First-principles data

Q: What does r2SCAN+rVV10 give for the reaction GeCl2(g) + H* → GeHCl2* (insertion in a surface bond) at a surface Si atom on H/Si(001)-(2×1) surface (2.36 nm² supercell)?
A: The length of the new Ge-Si bond in the product is 2.38 Å and the length of the new Ge-H bond in the product is 1.53 Å.